DFT results

r2SCAN meta-GGA gives the neutral S_Se defect (site 3 of 3) in monoclinic Zn2SSe (Pm, monoclinic) (vs. pure elements, 24 atoms/cell) a formation energy of -0.3 eV. PET-MAD-S 1.6 (machine-learned potential) predicts that the neutral Sb_i defect in trigonal YScSb2 (P-3m1, trigonal) (vs. pure elements, 36 atoms/cell) has a formation energy of 2.3 eV. DFT (PBEsol) gives a neutral O vacancy in rock-salt ZnO (Fm-3m) (32-atom cell, Zn-rich) a formation energy of 1.4 eV. r2SCAN+rVV10 predicts that the neutral V_Cd defect in monoclinic Cs4CdZnPb2 (C2/m, monoclinic) (vs. pure elements, 32 atoms/cell) has a formation energy of 1.1 eV.